We ran PBEsol on r²SCAN+rVV10 geometries on Ba-doped SrTiO3 perovskite (1 Ba replacing Sr per 4 f.u.) ((001) epilayer with -1% biaxial strain, sp. gr. P4mm, pseudocubic a ≤ b) (remark: not checked against measurements; for one orientation of the dopants) and found that its site-averaged aa component of the Ti Born effective charge tensor is 7.21 e, its average Born dynamical charge of Ti along b is 7.21 e, its site-averaged BEC of Ti along c is 6.28 e, its site-averaged aa component of the O Born effective charge tensor is -3.27 e, its average Born dynamical charge of O along b is -3.27 e and its site-averaged BEC of O along c is -2.98 e.
We ran PBEsol on r²SCAN+rVV10 geometries on rutile TiO2 with 2 Sc for Ti and 2 Cl for O in 8 formula units (lowest arrangement found, stress-free, space group Imma, the ideal rutile cell's axes a ≤ b) (remark: not checked against measurements) and found that its site-averaged aa component of the Ti Born effective charge tensor is 5.68 e, its average Born dynamical charge of Ti along b is 5.68 e, its site-averaged BEC of Ti along c is 6.59 e, its site-averaged aa component of the Sc Born effective charge tensor is 4.12 e, its average Born dynamical charge of Sc along b is 4.12 e and its site-averaged BEC of Sc along c is 5.30 e.
We ran PBEsol on r²SCAN+rVV10 geometries on perovskite SrTiO3 with 3 Ba for Sr in 4 formula units (lowest arrangement found, (001) film at 0% biaxial strain, space group Pm, pseudocubic axes a ≤ b) (remark: not checked against measurements; for one orientation of the dopants) and found that its site-averaged aa component of the Ti Born effective charge tensor is 6.43 e, its average Born dynamical charge of Ti along b is 6.43 e, its site-averaged BEC of Ti along c is 6.46 e, its site-averaged aa component of the O Born effective charge tensor is -3.06 e, its average Born dynamical charge of O along b is -3.06 e and its site-averaged BEC of O along c is -3.07 e.
We ran PBEsol on r²SCAN+rVV10 geometries on anatase TiO2 with 4 interstitial H and 1 Ti vacancy in 8 formula units (most stable arrangement identified, P1 cell fully relaxed at 0 GPa, ideal anatase axis convention with a ≤ b) (remark: not checked against measurements) and found that its site-averaged aa component of the Ti Born effective charge tensor is 6.41 e, its average Born dynamical charge of Ti along b is 6.02 e, its site-averaged BEC of Ti along c is 5.11 e, its site-averaged aa component of the O Born effective charge tensor is -3.01 e, its average Born dynamical charge of O along b is -2.81 e and its site-averaged BEC of O along c is -2.36 e.
We ran PBEsol on r²SCAN+rVV10 geometries on the anatase modification of TiO2 (-3% biaxially strained (112) film, C2/c structure, axes as in the parent anatase cell, taking a ≤ b) (remark: not checked against measurements) and found that its site-averaged aa component of the Ti Born effective charge tensor is 6.57 e, its average Born dynamical charge of Ti along b is 6.57 e, its site-averaged BEC of Ti along c is 5.70 e, its site-averaged aa component of the O Born effective charge tensor is -3.28 e, its average Born dynamical charge of O along b is -3.28 e and its site-averaged BEC of O along c is -2.85 e.
When (Ga, H) co-doped anatase TiO2 (2 Ga_Ti + 2 H_i in 8 f.u.) (most stable arrangement identified, P21 cell fully relaxed at 0 GPa, ideal anatase axis convention with a ≤ b) is calculated with PBEsol on r²SCAN+rVV10 geometries (remark: not checked against measurements), the site-averaged aa component of the Ti Born effective charge tensor is 6.57 e, the average Born dynamical charge of Ti along b is 6.57 e, the site-averaged BEC of Ti along c is 4.77 e, the site-averaged aa component of the Ga Born effective charge tensor is 3.11 e, the average Born dynamical charge of Ga along b is 3.11 e and the site-averaged BEC of Ga along c is 4.23 e.
When rutile TiO2 with 1 Nd for Ti and 1 interstitial H in 8 formula units (lowest arrangement found, stress-free, space group P1, the ideal rutile cell's axes a ≤ b) is calculated with PBEsol on r²SCAN+rVV10 geometries (remark: not checked against measurements; the rutile cell is partly reconstructed), the site-averaged aa component of the Ti Born effective charge tensor is 5.39 e, the average Born dynamical charge of Ti along b is 5.40 e, the site-averaged BEC of Ti along c is 6.44 e, the site-averaged aa component of the Nd Born effective charge tensor is 4.32 e, the average Born dynamical charge of Nd along b is 4.15 e and the site-averaged BEC of Nd along c is 5.00 e.
When In/Cl co-substituted rutile TiO2 (2 Ti-site In and 2 O-site Cl per 8 f.u.) (lowest arrangement found, stress-free, space group Imma, the ideal rutile cell's axes a ≤ b) is calculated with PBEsol on r²SCAN+rVV10 geometries (remark: not checked against measurements), the site-averaged aa component of the Ti Born effective charge tensor is 5.68 e, the average Born dynamical charge of Ti along b is 5.68 e, the site-averaged BEC of Ti along c is 6.48 e, the site-averaged aa component of the In Born effective charge tensor is 3.69 e, the average Born dynamical charge of In along b is 3.69 e and the site-averaged BEC of In along c is 3.98 e.
When the anatase modification of TiO2 ((001) film strained 50% of the way to the lattice of SrVO3, space group I41/amd, the ideal anatase cell's axes a ≤ b) is calculated with PBEsol on r²SCAN+rVV10 geometries (remark: not checked against measurements), the site-averaged aa component of the Ti Born effective charge tensor is 6.55 e, the average Born dynamical charge of Ti along b is 6.55 e, the site-averaged BEC of Ti along c is 5.78 e, the site-averaged aa component of the O Born effective charge tensor is -3.27 e, the average Born dynamical charge of O along b is -3.27 e and the site-averaged BEC of O along c is -2.89 e.
When Zr-doped SrTiO3 perovskite (1 Zr replacing Ti per 4 f.u.) ((111) epilayer, in-plane strain ε∥ = +2%, space group P1, pseudocubic a ≤ b ≤ c) is calculated with PBEsol on r²SCAN+rVV10 geometries (remark: not checked against measurements; for one orientation of the dopants), the site-averaged aa component of the Ti Born effective charge tensor is 6.27 e, the average Born dynamical charge of Ti along b is 6.35 e, the site-averaged BEC of Ti along c is 6.00 e, the site-averaged aa component of the O Born effective charge tensor is -2.95 e, the average Born dynamical charge of O along b is -2.97 e and the site-averaged BEC of O along c is -2.90 e.
We ran PBEsol on r²SCAN+rVV10 geometries on rutile-structured TiO2 with Ti-site Ge substitution (1 in 8 f.u.) (pseudomorphic (101) film on SnO2, P1 symmetry, referred to the ideal rutile axes) (remark: not checked against measurements) and found that its site-averaged aa component of the Ti Born effective charge tensor is 5.13 e, its average Born dynamical charge of Ti along b is 5.17 e, its site-averaged BEC of Ti along c is 7.02 e, its site-averaged aa component of the Ge Born effective charge tensor is 4.73 e, its average Born dynamical charge of Ge along b is 4.73 e and its site-averaged BEC of Ge along c is 5.45 e.
We ran PBEsol on r²SCAN+rVV10 geometries on TiO2 in the rutile structure with La on 2 of the Ti sites and 1 O site left vacant in 12 formula units (lowest-energy configuration found, relaxed to zero stress, space group P1, parent rutile axes with a ≤ b) (remark: not checked against measurements; the rutile cell is probably only metastable; the rutile cell is partly reconstructed; the rutile cell can't hold a distortion that may lower it) and found that its site-averaged aa component of the Ti Born effective charge tensor is 5.20 e, its average Born dynamical charge of Ti along b is 5.74 e, its site-averaged BEC of Ti along c is 5.80 e, its site-averaged aa component of the La Born effective charge tensor is 4.49 e, its average Born dynamical charge of La along b is 4.07 e and its site-averaged BEC of La along c is 5.24 e.